formula	space group	system	method	result
(0001) In6TeO12 surface	R-3	3 O termination above 3 O and 3 In	r²SCAN	Δz of surface O (positive away from the slab center) -0.12 Å
CaAg2IrF8	P2/m	(001) surface, ending in half a plane of Ag over F	r²SCAN	Δz of surface Ag (positive away from the slab center) -0.27 Å
(001) SnMgTb surface	I4/mmm	Tb termination above Sn	r²SCAN	Δz of surface Tb (positive away from the slab center) -0.11 Å
Sc2Te3	Immm	(010) surface, ending in Sc2Te3 over Sc2Te3	r²SCAN+rVV10	Δz of surface Sc (positive away from the slab center) -0.17 Å
(20-1) Ag3CsSe2 surface	C2/m	Ag termination above AgSe	r²SCAN+rVV10	Δz of surface Ag (positive away from the slab center) -0.61 Å
(010) α-Bi2Pd surface	C2/m	half a plane of Bi2Pd termination above Bi2Pd	r²SCAN	Δz of surface Pd (positive away from the slab center) -0.24 Å
(0001) Rh3CaB2 surface	P6/mmm	half a plane of CaB2 termination above 3 Rh	r²SCAN	Δz of surface Ca (positive away from the slab center) 0.22 Å; Δz of surface B (positive away from the slab center) -0.26 Å
(111) PtMn3 surface	P-4m2	PtMn3 termination above PtMn3	r²SCAN	Δz of surface Mn (positive away from the slab center) 0.04 Å; Δz of surface Pt (positive away from the slab center) -0.10 Å
(103) Os2BaP2 surface	I4/mmm	Os termination above P	r²SCAN	Δz of surface Os (positive away from the slab center) -0.18 Å
(100) CoBaF5 surface	P212121	F termination above F (out of CoF), Ba, Co (out of CoF) and F	r²SCAN+U	Δz of surface F (positive away from the slab center) 0.20 Å
(010) Bi3RhMn surface	Cmmm	Bi termination above 2 Bi	r²SCAN+rVV10	Δz of surface Bi (positive away from the slab center) -0.05 Å
(110) GaIrRuHf surface	F-43m	GaIrRuHf termination above GaIrRuHf	r²SCAN	Δz of surface Hf (positive away from the slab center) 0.04 Å; Δz of surface Ru (positive away from the slab center) -0.10 Å; Δz of surface Ir (positive away from the slab center) -0.12 Å; Δz of surface Ga (positive away from the slab center) 0.14 Å
(100) ZnPd3Zr8 surface	P4/mmm	half a plane of Zr4Pd2 termination above Zr4PdZn	r²SCAN	Δz of surface Zr (positive away from the slab center) -0.24 Å; Δz of surface Pd (positive away from the slab center) -0.22 Å
(10-1) Ag5YBa2S6 surface	C2/m	Ag termination above Ag	r²SCAN	Δz of surface Ag (positive away from the slab center) -0.35 Å
cesium tetrabromomanganate(II) (Cs2MnBr4)	Pnma	(001) surface plane, Cs termination above 2 Br	r²SCAN+U+rVV10	Δz of surface Cs (positive away from the slab center) 0.01 Å
Ba3Mo2O2(PO4)4	P-1	(01-1) surface, ending in O (out of BaO2P) over O, BaOP (out of BaO2P) and 2 O	r²SCAN+U	Δz of surface O (positive away from the slab center) -0.34 Å